* Ti3TaRu2 (space group P4/mmm): GGA-PBEsol DOS within ~0.4 eV of EF 0.652 states/eV per atom
* Be2HgS4Zn (space group Cm): r2SCAN-L electron effective mass 0.24 m0
* Cs2Mn3Te4 (space group Ibam), substitutional As impurity at the Te site (AsTe), sublattice concentration 1/16: r²SCAN (remark: not the ground state) unit-cell parameter a 6.586 Å, unit-cell edge length b 12.90 Å, c-axis length 15.60 Å, average bond length at the dopant site (3 nearest neighbors) 2.524 Å, per-atom volume change ΔV/V0 -1.418 %
* CdHgZn2Te4 (space group Amm2), neutral Te vacancy (next to 1 Cd, 1 Hg and 2 Zn), 32-atom cell, from the pure elements: MS1 (remark: doubtful: it includes the strain energy of another functional's geometry) E_f 2.00 eV
* TiZnZr4(101) surface (space group P4/mmm), 9.0 Å thick: GGA-PBEsol WF 3.49 eV
* CaScSe2 (space group P4/mmm), substitutional Na impurity at the Ca site (NaCa), sublattice concentration 1/8: GGA-PBEsol substitution energy 1.11 eV
* famatinite Cu3SbS4 (space group I-42m), Ru substituting for Sb, 1 in 4: r²SCAN unit-cell parameter a 5.315 Å, c-axis length 10.70 Å, average bond length at the dopant site (4 nearest neighbors) 2.238 Å, per-atom volume change ΔV/V0 -2.467 %
* Al6Cu3Ir, (11-20) thin film, thickness ≈ 8 Å, Co substituted for the outermost Al: DFT-LDA net spin moment 0.39 μ_B/atom
* AlGaInSb3 (space group Pm), neutral missing In atom (VIn) (site 1 of 2), 48-site supercell: HSE computed largest Eg near the Fermi energy 0.523 eV, computed E_gap (HOMO-LUMO) 0.000 eV
* AsBaSc(101) surface (space group P4/nmm), 4.0 Å thick: r²SCAN nearest-neighbor distance averaged over all atoms 2.847 Å, distance between the top and bottom atomic planes of the slab 2.461 Å, minimum interatomic distance 2.650 Å
* GeMgV(100) surface (space group P4/nmm), 9.5 Å thick: AM05 WF 3.93 eV
* Cu2Ga4NiSr (space group R-3m): r²SCAN DOS within ~0.4 eV of EF 0.339 states/eV per atom